Computed values

With r2SCAN, we obtain for a neutral titanium-site vacancy (V$_\text{Ti}$) in zinc titanium nitride [Pna2$_1$] (Ti-rich) a formation energy of 9.71 eV.
With r2SCAN, we obtain for a neutral zinc-site vacancy (V$_\text{Zn}$) in Zn$_2$SiS$_4$ [C222$_1$] (Zn-rich) a formation energy of 3.16 eV.
Calculations on a neutral nickel-site vacancy (V$_\text{Ni}$) in W$_2$NiPt$_3$ [Pmmn] (Ni-rich) with r2SCAN yield a formation energy of 2.28 eV.
Calculations on a neutral vanadium-site vacancy (v$_\text{V}$) in Ca$_4$VO$_5$ [I4/m] (V-rich) with r2SCAN+U yield a formation energy of 1.41 eV.
Calculations on a neutral thallium-site vacancy (V$_\text{Tl}$) in Na$_2$Tl$_5$Ag$_3$Mg$_2$Hg$_2$S$_{14}$ [C222] (Tl-rich) with r2SCAN yield a formation energy of 2.36 eV.
Calculations on a neutral oxygen-site vacancy (V$_\text{O}$) in Pt$_2$TiO$_6$ [P4$_2$/mnm] (O-rich) with r2SCAN yield a formation energy of 2.59 eV.
With r2SCAN+U, we obtain for a neutral O vacancy in Sr9Fe5WO21 [C2/m] (O-rich) a formation energy of 0.56 eV.
Calculations on a neutral oxygen-site vacancy (V$_\text{O}$) in K$_8$Bi$_3$Pa$_5$O$_{24}$ [P4/m] (O-rich) with r2SCAN yield a formation energy of 1.19 eV.
With r2SCAN, we obtain for a neutral nitrogen-site vacancy (V$_\text{N}$) in MgAl$_2$N$_2$ [P6$_3$/mmc] (N-rich) a formation energy of 4.78 eV.
With r2SCAN, we obtain for a neutral aluminum-site vacancy (V$_\text{Al}$) in Ti$_4$AlC$_3$ [P6$_3$/mmc] (Al-rich) a formation energy of 2.99 eV.
With r2SCAN, we obtain for a neutral Ir vacancy in WFeIr2 [Cmcm] (Ir-rich) a formation energy of 2.94 eV.
Calculations on a neutral tellurium-site vacancy (V$_\text{Te}$) in Ba$_4$As$_2$Te [Cc] (Te-rich) with r2SCAN+rVV10 yield a formation energy of 4.59 eV.
With r2SCAN, we obtain for a neutral copper-site vacancy (V$_\text{Cu}$) in Rb$_6$Cu$_3$MnTa$_2$Se$_4$S$_8$ [Fddd] (Cu-rich) a formation energy of 1.46 eV.
Calculations on a neutral oxygen-site vacancy (V$_\text{O}$) in YIn$_2$(BO$_3$)$_3$ [P$\bar{3}$c1] (O-rich) with HSE06 yield a formation energy of 5.81 eV.
Calculations on a neutral germanium-site vacancy (V$_\text{Ge}$) in Ca$_7$Ge$_9$O$_{24}$ [P1] (Ge-rich) with r2SCAN yield a formation energy of -0.21 eV.
With r2SCAN+rVV10, we obtain for a neutral S vacancy in LiAcMo6Se6S2 [P1] (S-rich) a formation energy of 3.61 eV.
With r2SCAN, we obtain for a neutral oxygen-site vacancy (V$_\text{O}$) in powellite (calcium molybdate) (O-rich) a formation energy of 5.38 eV.
Calculations on a neutral tellurium-site vacancy (V$_\text{Te}$) in rocksalt barium telluride (Te-rich) with r2SCAN+rVV10 yield a formation energy of 4.46 eV.
Calculations on a neutral nitrogen-site vacancy (V$_\text{N}$) in ScHf$_4$N$_5$ [R$\bar{3}$m] (N-rich) with r2SCAN yield a formation energy of 3.27 eV.
With r2SCAN+rVV10, we obtain for a neutral bismuth-site vacancy (V$_\text{Bi}$) in La$_4$YAu$_2$Bi [P2$_1$2$_1$2$_1$] (Bi-rich) a formation energy of 3.19 eV.
Calculations on a neutral aluminum-site vacancy (V$_\text{Al}$) in Lu$_3$AlC$_3$ [Pnma] (Al-rich) with r2SCAN yield a formation energy of 3.96 eV.
With r2SCAN, we obtain for a neutral cobalt-site vacancy (V$_\text{Co}$) in CoRuSi$_2$ [P2$_1$] (Co-rich) a formation energy of 1.23 eV.
With r2SCAN, we obtain for a neutral nitrogen-site vacancy (V$_\text{N}$) in LaMoN$_3$ [C2/c] (N-rich) a formation energy of 2.56 eV.
With r2SCAN+rVV10, we obtain for a neutral Cd vacancy in Cd3I5 [P-3m1] (Cd-rich) a formation energy of 0.83 eV.